First-principles data

DFT (r2SCAN) gives CoNi$_{4}$Zn$_{5}$ [P4/mmm] a main component V$_{zz}$ of the EFG tensor at Co of -0.71 ×10²¹ V/m², an electric field gradient asymmetry η at the cobalt nucleus of 0.00, a size of the Co NMR quadrupolar coupling C$_{Q}$ of 7.21 MHz and a highest zero-field quadrupole resonance frequency of the Co nuclei of 1.55 MHz.
DFT (r2SCAN) gives Rh$_{7}$Sc$_{4}$Si$_{6}$ [Im$\bar{3}$m] a main component V$_{zz}$ of the EFG tensor at Sc of 6.21 ×10²¹ V/m², an electric field gradient asymmetry η at the scandium nucleus of 0.00, a size of the Sc NMR quadrupolar coupling C$_{Q}$ of 33.0 MHz, a highest zero-field quadrupole resonance frequency of the Sc nuclei of 7.08 MHz, a main component V$_{zz}$ of the EFG tensor at Si of 1.00 ×10²¹ V/m² and an electric field gradient asymmetry η at the silicon nucleus of 0.00.
DFT (r2SCAN) gives InMg$_{2}$PtSr [I4mm] a main component V$_{zz}$ of the EFG tensor at Sr of 5.15 ×10²¹ V/m², an electric field gradient asymmetry η at the strontium nucleus of 0.00, a size of the Sr NMR quadrupolar coupling C$_{Q}$ of 38.0 MHz, a highest zero-field quadrupole resonance frequency of the Sr nuclei of 6.33 MHz, a main component V$_{zz}$ of the EFG tensor at Mg of -0.99 ×10²¹ V/m² and an electric field gradient asymmetry η at the magnesium nucleus of 0.93.
r2SCAN+rVV10 gives Cl$_{10}$Nb$_{2}$OTe$_{4}$ [P$\bar{1}$] a main component V$_{zz}$ of the EFG tensor at Nb of -5.07 ×10²¹ V/m², an electric field gradient asymmetry η at the niobium nucleus of 0.58, a size of the Nb NMR quadrupolar coupling C$_{Q}$ of 39.2 MHz, a highest zero-field quadrupole resonance frequency of the Nb nuclei of 6.36 MHz, a main component V$_{zz}$ of the EFG tensor at O of 1.09 ×10²¹ V/m² and an electric field gradient asymmetry η at the oxygen nucleus of 0.55.
r2SCAN+rVV10 gives BaFrSe$_{4}$V [P2$_{1}$/m] a main component V$_{zz}$ of the EFG tensor at Fr of 7.95 ×10²¹ V/m², an electric field gradient asymmetry η at the francium nucleus of 0.43, a main component V$_{zz}$ of the EFG tensor at Ba of 6.75 ×10²¹ V/m², an electric field gradient asymmetry η at the barium nucleus of 0.71, a size of the Ba NMR quadrupolar coupling C$_{Q}$ of 38.5 MHz and a highest zero-field quadrupole resonance frequency of the Ba nuclei of 20.8 MHz.
DFT (r2SCAN) predicts that ScHfPd2 [P4/mmm] has a main component V$_{zz}$ of the EFG tensor at Sc of 1.00 ×10²¹ V/m², an electric field gradient asymmetry η at the scandium nucleus of 0.00, a size of the Sc NMR quadrupolar coupling C$_{Q}$ of 5.30 MHz, a highest zero-field quadrupole resonance frequency of the Sc nuclei of 1.14 MHz, a main component V$_{zz}$ of the EFG tensor at Hf of -3.81 ×10²¹ V/m² and an electric field gradient asymmetry η at the hafnium nucleus of 0.00.
DFT (r2SCAN) gives As$_{6}$BaPd$_{4}$ [C2/c] a main component V$_{zz}$ of the EFG tensor at Ba of -4.62 ×10²¹ V/m², an electric field gradient asymmetry η at the barium nucleus of 0.66, a size of the Ba NMR quadrupolar coupling C$_{Q}$ of 26.3 MHz and a highest zero-field quadrupole resonance frequency of the Ba nuclei of 14.1 MHz.
r2SCAN+U predicts that Mo$_{2}$Ni$_{3}$O$_{11}$Se [P$\bar{1}$] has a main component V$_{zz}$ of the EFG tensor at Se of -35.7 ×10²¹ V/m² and an electric field gradient asymmetry η at the selenium nucleus of 0.25.
DFT (r2SCAN) gives Mn$_{2}$Si$_{2}$U [I4/mmm] a main component V$_{zz}$ of the EFG tensor at Mn of -1.11 ×10²¹ V/m², an electric field gradient asymmetry η at the manganese nucleus of 0.24, a size of the Mn NMR quadrupolar coupling C$_{Q}$ of 8.84 MHz, a highest zero-field quadrupole resonance frequency of the Mn nuclei of 2.62 MHz, a main component V$_{zz}$ of the EFG tensor at Si of 1.85 ×10²¹ V/m² and an electric field gradient asymmetry η at the silicon nucleus of 0.00.
DFT (r2SCAN) predicts that CeOsP$_{2}$ [R$\bar{3}$m] has a main component V$_{zz}$ of the EFG tensor at P of 1.27 ×10²¹ V/m² and an electric field gradient asymmetry η at the phosphorus nucleus of 0.00.
DFT (r2SCAN) gives AlCr$_{8}$Zr$_{3}$ [P1] a main component V$_{zz}$ of the EFG tensor at Al of -0.91 ×10²¹ V/m², an electric field gradient asymmetry η at the aluminum nucleus of 0.35, a size of the Al NMR quadrupolar coupling C$_{Q}$ of 3.21 MHz and a highest zero-field quadrupole resonance frequency of the Al nuclei of 0.942 MHz.
DFT (r2SCAN) predicts that FePdPtV [I$\bar{4}$m2] has a main component V$_{zz}$ of the EFG tensor at Pd of -7.13 ×10²¹ V/m², an electric field gradient asymmetry η at the palladium nucleus of 0.00, a size of the Pd NMR quadrupolar coupling C$_{Q}$ of 114 MHz and a highest zero-field quadrupole resonance frequency of the Pd nuclei of 34.1 MHz.